Computed values

Mg₃Pt₂Ga (Ibam) was studied in r2SCAN meta-GGA, where its electric field gradient (EFG) Vzz at platinum nuclei equals -9.38 ×10²¹ V/m² and its EFG asymmetry parameter η at the Pt site equals 0.38.
Ti₃NiIr₂InAl₂ (Amm2) was studied in r2SCAN meta-GGA, where its electric field gradient (EFG) Vzz at iridium nuclei equals 25.8 ×10²¹ V/m² and its EFG asymmetry parameter η at the Ir site equals 0.56.
Mn₂Pd₂PtAu₂ (C2/m) was studied in r2SCAN meta-GGA, where its electric field gradient (EFG) Vzz at platinum nuclei equals 12.1 ×10²¹ V/m², its EFG asymmetry parameter η at the Pt site equals 0.71, its electric field gradient (EFG) Vzz at gold nuclei equals 4.32 ×10²¹ V/m² and its EFG asymmetry parameter η at the Au site equals 0.73.
Within r2SCAN meta-GGA, MgPtZn₁₁ (C2/m) is found to have an electric field gradient (EFG) Vzz at platinum nuclei of 7.87 ×10²¹ V/m² and an EFG asymmetry parameter η at the Pt site of 0.24.
Within r2SCAN meta-GGA, Mg3IrAl3Si2 (P-62m) is found to have an electric field gradient (EFG) Vzz at silicon nuclei of -0.01 ×10²¹ V/m².
La₅Ga₂Al (I4/mcm) was studied in r2SCAN meta-GGA, where its electric field gradient (EFG) Vzz at gallium nuclei equals 1.87 ×10²¹ V/m², its EFG asymmetry parameter η at the Ga site equals 0.45, its magnitude of CQ(Ga) equals 7.73 MHz, its Ga NQR frequency ν_NQR (highest line) equals 3.99 MHz, its electric field gradient (EFG) Vzz at aluminum nuclei equals 0.53 ×10²¹ V/m² and its magnitude of CQ(Al) equals 1.87 MHz.
CaIr₂Ge₂ (I4/mmm) was studied in r2SCAN meta-GGA, where its electric field gradient (EFG) Vzz at iridium nuclei equals 3.82 ×10²¹ V/m² and its EFG asymmetry parameter η at the Ir site equals 0.00.
Within r2SCAN+rVV10, HgAs₂ (P3̄m1) is found to have an electric field gradient (EFG) Vzz at mercury nuclei of -0.38 ×10²¹ V/m², an EFG asymmetry parameter η at the Hg site of 0.00, a magnitude of CQ(Hg) of 3.51 MHz and a Hg NQR frequency ν_NQR (highest line) of 1.76 MHz.
Within r2SCAN meta-GGA, Ag3Au2Ga3 (Cmcm) is found to have an electric field gradient (EFG) Vzz at gold nuclei of 10.5 ×10²¹ V/m², an EFG asymmetry parameter η at the Au site of 0.82, a magnitude of CQ(Au) of 139 MHz and an Au NQR frequency ν_NQR (highest line) of 76.8 MHz.
Within r2SCAN meta-GGA, Ba₂AuAl₃ (Fmmm) is found to have an electric field gradient (EFG) Vzz at gold nuclei of 35.0 ×10²¹ V/m², an EFG asymmetry parameter η at the Au site of 0.05, a magnitude of CQ(Au) of 463 MHz and an Au NQR frequency ν_NQR (highest line) of 232 MHz.
RbPtIrO6 (P312) was studied in r2SCAN meta-GGA, where its electric field gradient (EFG) Vzz at iridium nuclei equals -43.4 ×10²¹ V/m² and its EFG asymmetry parameter η at the Ir site equals 0.00.
Within r2SCAN+rVV10, Pu₃ICl₇ (P3m1) is found to have an electric field gradient (EFG) Vzz at iodine nuclei of -0.76 ×10²¹ V/m², an EFG asymmetry parameter η at the I site of 0.54, a magnitude of CQ(I) of 12.6 MHz and an I NQR frequency ν_NQR (highest line) of 3.59 MHz.
Within r2SCAN meta-GGA, TbAu₃Al₇ (R3̄c) is found to have an electric field gradient (EFG) Vzz at gold nuclei of -6.10 ×10²¹ V/m², an EFG asymmetry parameter η at the Au site of 0.86, a magnitude of CQ(Au) of 80.6 MHz and an Au NQR frequency ν_NQR (highest line) of 45.0 MHz.
Ni4AuN (C2/c) was studied in r2SCAN meta-GGA, where its electric field gradient (EFG) Vzz at gold nuclei equals 5.43 ×10²¹ V/m², its EFG asymmetry parameter η at the Au site equals 0.10, its magnitude of CQ(Au) equals 71.8 MHz and its Au NQR frequency ν_NQR (highest line) equals 36.0 MHz.
Within r2SCAN meta-GGA, Ca₅Pt₃ (P6₃/mcm) is found to have an electric field gradient (EFG) Vzz at platinum nuclei of -16.3 ×10²¹ V/m² and an EFG asymmetry parameter η at the Pt site of 0.15.
La₂RuIrGe₄ (Amm2) was studied in r2SCAN meta-GGA, where its electric field gradient (EFG) Vzz at iridium nuclei equals -4.73 ×10²¹ V/m² and its EFG asymmetry parameter η at the Ir site equals 0.06.
Within r2SCAN meta-GGA, Ag₇Au₂In₂ (C2/m) is found to have an electric field gradient (EFG) Vzz at gold nuclei of 13.4 ×10²¹ V/m², an EFG asymmetry parameter η at the Au site of 0.04, a magnitude of CQ(Au) of 177 MHz and an Au NQR frequency ν_NQR (highest line) of 88.6 MHz.
Hf₂Ta₂Ir (I4/mmm) was studied in r2SCAN meta-GGA, where its electric field gradient (EFG) Vzz at iridium nuclei equals -22.5 ×10²¹ V/m², its EFG asymmetry parameter η at the Ir site equals 0.00, its magnitude of CQ(Ir) equals 443 MHz and its Ir NQR frequency ν_NQR (highest line) equals 222 MHz.
Within r2SCAN meta-GGA, YAuAl₃ (I4mm) is found to have an electric field gradient (EFG) Vzz at gold nuclei of -4.10 ×10²¹ V/m², an EFG asymmetry parameter η at the Au site of 0.00, a magnitude of CQ(Au) of 54.2 MHz and an Au NQR frequency ν_NQR (highest line) of 27.1 MHz.
YSc₃Se₂ (C2/m) was studied in r2SCAN meta-GGA, where its electric field gradient (EFG) Vzz at yttrium nuclei equals -3.35 ×10²¹ V/m² and its EFG asymmetry parameter η at the Y site equals 0.40.
Within r2SCAN meta-GGA, Pd₃Cu₄Au₂ (C2/m) is found to have an electric field gradient (EFG) Vzz at gold nuclei of 8.93 ×10²¹ V/m², an EFG asymmetry parameter η at the Au site of 0.15, a magnitude of CQ(Au) of 118 MHz and an Au NQR frequency ν_NQR (highest line) of 59.3 MHz.
Within r2SCAN meta-GGA, Cu₂HgSiTeS₃ (Cm) is found to have an electric field gradient (EFG) Vzz at mercury nuclei of -19.0 ×10²¹ V/m² and an EFG asymmetry parameter η at the Hg site of 0.65.
Within r2SCAN meta-GGA, Hf₂Ru₃Ir₃ (Pmmm) is found to have an electric field gradient (EFG) Vzz at hafnium nuclei of 2.46 ×10²¹ V/m², an EFG asymmetry parameter η at the Hf site of 0.74, a magnitude of CQ(Hf) of 200 MHz and a Hf NQR frequency ν_NQR (highest line) of 40.4 MHz.
Within r2SCAN meta-GGA, BaAuAl₆ (P4/mmm) is found to have an electric field gradient (EFG) Vzz at gold nuclei of 6.06 ×10²¹ V/m², an EFG asymmetry parameter η at the Au site of 0.00, a magnitude of CQ(Au) of 80.1 MHz and an Au NQR frequency ν_NQR (highest line) of 40.1 MHz.
Within r2SCAN meta-GGA, FePd₈Au₂ (C2/m) is found to have an electric field gradient (EFG) Vzz at gold nuclei of -1.04 ×10²¹ V/m², an EFG asymmetry parameter η at the Au site of 0.77, a magnitude of CQ(Au) of 13.8 MHz and an Au NQR frequency ν_NQR (highest line) of 7.53 MHz.
Within r2SCAN meta-GGA, TiFe2Pt9 (P4/mmm) is found to have an electric field gradient (EFG) Vzz at iron nuclei of 0.27 ×10²¹ V/m² and an EFG asymmetry parameter η at the Fe site of 0.68.
La₂Pd₂Pt (Immm) was studied in r2SCAN meta-GGA, where its electric field gradient (EFG) Vzz at platinum nuclei equals -33.9 ×10²¹ V/m² and its EFG asymmetry parameter η at the Pt site equals 0.90.
Within r2SCAN meta-GGA, HfTaIr (Pmmn) is found to have an electric field gradient (EFG) Vzz at hafnium nuclei of -6.27 ×10²¹ V/m², an EFG asymmetry parameter η at the Hf site of 0.19, a magnitude of CQ(Hf) of 511 MHz, a Hf NQR frequency ν_NQR (highest line) of 109 MHz and an EFG asymmetry parameter η at the Ta site of 0.23.
BaMg₁₂Au₆ (R3̄m) was studied in r2SCAN meta-GGA, where its electric field gradient (EFG) Vzz at gold nuclei equals -8.04 ×10²¹ V/m² and its EFG asymmetry parameter η at the Au site equals 0.06.
KAuSe₂ (P4/mbm) was studied in r2SCAN+rVV10, where its electric field gradient (EFG) Vzz at gold nuclei equals 22.0 ×10²¹ V/m² and its EFG asymmetry parameter η at the Au site equals 0.39.
Ba₄In₃Ga (Pmm2) was studied in r2SCAN meta-GGA, where its electric field gradient (EFG) Vzz at gallium nuclei equals 5.37 ×10²¹ V/m², its EFG asymmetry parameter η at the Ga site equals 0.55, its magnitude of CQ(Ga) equals 22.2 MHz and its Ga NQR frequency ν_NQR (highest line) equals 11.6 MHz.
Within r2SCAN meta-GGA, TaPd₂Au₂ (C2/m) is found to have an electric field gradient (EFG) Vzz at gold nuclei of -6.14 ×10²¹ V/m², an EFG asymmetry parameter η at the Au site of 0.96, a magnitude of CQ(Au) of 81.3 MHz and an Au NQR frequency ν_NQR (highest line) of 46.5 MHz.